interstitial H near the interface of amorphous HfO2 on amorphous InGa3Zn2O8, 4.9 Å into the amorphous InGa3Zn2O8 from interface 1, bonded to 1 O at charge +1, bonded to 1 Ga + 1 Zn at charge -1 by DFT-r2SCAN (remark: one site in one model; shallow levels aren't counted; its depth differs with its charge) → most stable charge state over the full E_F range of the a-InGa₃Zn₂O₈ bandgap 1 e
oxygen vacancy near the a-Al₂O₃/a-InGa₃Zn₂O₈ interface, distance to interface 2 = 1.9 Å, in a-Al₂O₃, Al coordination number 2 by TASK (remark: one site in one model; shallow levels aren't counted; a lower structure may be missing) → most stable charge state over the full E_F range of the a-InGa₃Zn₂O₈ bandgap 2 e